Compound  Symmetry  Case  Theory  Remark  Result
ScCuSb2S5  Cmc21  interstitial H atom  HSE06  -  transition level (1+/1−) above E_v 1.01 eV; transition level (1+/1−) below E_c 0.56 eV
monoclinic ZrO2  P21/c  C on O's site next to interstitial F  PBE0  C_O–F_i(+2) can rearrange into a lower defect; C_O–F_i(0) can rearrange into a lower defect; the host may rearrange around C_O–F_i(0); C_O–F_i can rearrange into a lower defect  transition level (2+/0) above E_v 3.41 eV
Mg2Ge3O8  C2/m  O-site vacancy, on the 8j site with fractional coordinates 0.11, 0.23, 0.87  DD-RSH-CAM  further charges may be stable  transition level (2+/0) above E_v 4.87 eV; transition level (2+/0) below E_c 2.34 eV; transition level (0/2−) above E_v 6.72 eV; transition level (0/2−) below E_c 0.49 eV
zinc blende BN  -  vacancy–C defect pair (V(N)–C(B))  HSE06  C_B–v_N can rearrange into a lower defect  double donor level (2+/1+) above E_v 2.55 eV; double donor level (2+/1+) below E_c 3.24 eV; donor level (1+/0) above E_v 3.76 eV; donor level (1+/0) below E_c 2.03 eV